When Na2O7Si2Zn2 (space group No. 40) is calculated with r²SCAN, the density is 3.59 g/cm³, the energy above competing phases is -5 meV/atom and the cohesive energy is 5.05 eV/atom.

We ran HSE06 on Bi2Ca3O (space group No. 63) and found that its energy of formation is -1.56 eV per atom.

When Nd(C4H10O4)Cl3·6H2O (space group No. 2) is calculated with r²SCAN+D4 (remark: 4f levels left out), the calculated band gap is 5.69 eV.

We ran HSE06 on AsMg2N3 (space group No. 36) and found that its calculated least direct gap is 4.25 eV.

When beta-GaSe is calculated with r²SCAN+rVV10, the density is 5.02 g/cm³, the energy above competing phases is -90 meV/atom and the cohesive energy is 3.54 eV/atom. In the lab, it shows a density of 5.03 g/cm³ (hexagonal).

When Ba3MoO6 (space group No. 14) is calculated with a calculation of effective masses (r²SCAN on HSE06's structure, without spin-orbit coupling), the density-of-states mass of the electrons is 1.10 mₑ, the density-of-states mass of the holes is 9.44 mₑ, the mean hole mass is 4.62 mₑ, the electrons' least distance to the next band, among the states near their edge is 0.00 eV, the electron mass in the lightest direction is 0.77 mₑ and the electron mass in the heaviest direction is 1.50 mₑ.

When tetradymite-type Bi2SeTe2 (space group No. 166) is calculated with rev-vdW-DF2, the energy of formation is -0.29 eV per atom. As measured, Bi2SeTe2 (R-3m) has a formation enthalpy of -0.232 eV/atom.

We ran r²SCAN, from the optical spectrum on Ga3Ge (space group Fm-3m) and found that its plasma energy of the free electrons is 12.23 eV.

We ran r²SCAN+rVV10 on AsMnNi6 (space group No. 225) and found that its energy of formation is -0.15 eV per atom.

When triclinic CaO5Si2 is calculated with r²SCAN, quasi-harmonic to first order, the mean linear thermal expansion at 300 K by r2SCAN is 8.3 10⁻⁶/K, the mean linear thermal expansion from 300 to 1000 K by r2SCAN is 9.9 10⁻⁶/K, the mean Grüneisen parameter at 300 K by r2SCAN is 1.13 and the thermal pressure coefficient at 300 K by r2SCAN is 2.88 MPa/K.

When MgCu2 (space group Cmcm) is calculated with r²SCAN+rVV10, the spin polarisation of the current, negative for the minority spin is 0.00 %, the root-mean-square Fermi velocity is 10.99 10⁵ m/s, the lowest plasma frequency of any direction is 7.37 eV, the resistivity times mean free path is 9.2 10⁻¹⁶ Ω m², the resistivity times mean free path, along the best axis is 8.4 10⁻¹⁶ Ω m² and the resistivity times mean free path, along the worst axis is 9.9 10⁻¹⁶ Ω m².

We ran r²SCAN on the (100) surface of Gd3AlO (space group Pm-3m) and found that its surface energy is 1.06 J/m².